Computed values

According to HSE03, monoclinic AlGa2InSb4 (Cm, #8) (remark: doubtful: it includes the strain energy of another functional's geometry) has an energy of mixing from Ga3AlSb4 and In3AlSb4 in the Cm structure of 7.771 meV/atom.